DFT results

According to r2SCAN, Mn2GaCr3Se8 (R-3m) has a volume of 21.8 Å³ per atom.
At the r2SCAN level, ScBr₃ (R3̄c) shows a shear modulus of 20 GPa and a Young's modulus of 47 GPa.
According to r2SCAN, Mn2FeAg3 (P4/nmm) has a volume of 15.5 Å³ per atom.
At the linear response in r2SCAN level, Ga₈Rh (I4/mcm) (spin-orbit: if heavy) shows an electron-phonon coupling λ of 0.94.
According to r2SCAN, TiMg₂O₃ (R3̄m) has a bulk modulus of 194 GPa.
At the r2SCAN level, Fe₃O₅ (Ima2) (remark: the magnetic order is undecided) shows a largest atomic moment of 3.68 μB, a magnetisation of 0.00 T, a size of the spin polarisation at Fermi level of 0.00 % and a lead of parallel spins over the best other order of -343 meV per magnetic atom.
According to phonons at Γ and the response to a field (r2SCAN+rVV10), AcP (Fm3̄m) (temperature: 600, bands: hse06, carriers: electrons, doping: 19) has a static permittivity, as AMSET was given it of 45.5 and a polar phonon's effective energy of 32 meV.
According to optB86b-vdW, OsRuTe₂S₂ (Pc) has a density of 9.11 g/cm³ and an energy above competing phases of 92 meV/atom.
At the HSE06 level, RhCrF₆ (P312) (temperature: 300) shows a share of the heat-carrying phonons' scattering that is by four-phonon collisions at 300 K by the Boltzmann equation in HSE06 of 6.1 % and a free path beyond which half of the heat is carried at 300 K by the Boltzmann equation in HSE06 of 62.8 nm.
According to HSE06, CdGeTeO₆ (P312) has a magnetic moment of 0.00 μB per atom.
According to r2SCAN, with independent particles, Ag₃Pt₁₃ (P6̄m2) has a film's extinction coefficient k at 365 nm of 3.04 and a film's refractive index n at 365 nm of 1.52.
At the Boltzmann equation in PET-MAD, on a structure that the potential relaxed and DFT didn't level, LaSbSiO₆ (P6̄c2) (temperature: 300) shows a share of the lattice thermal conductivity that is tunnelling between modes at 300 K by the Boltzmann equation in a learned potential of 2.58 %, a share of the heat-carrying phonons' scattering that is by four-phonon collisions at 300 K by the Boltzmann equation in a learned potential of 2.7 %, a free path beyond which half of the heat is carried at 300 K by the Boltzmann equation in a learned potential of 41.4 nm, a lattice thermal conductivity along a at 300 K by the Boltzmann equation in a learned potential of 11.45 W/(m K), a lattice thermal conductivity along b at 300 K by the Boltzmann equation in a learned potential of 11.45 W/(m K) and a lattice thermal conductivity along c at 300 K by the Boltzmann equation in a learned potential of 10.87 W/(m K).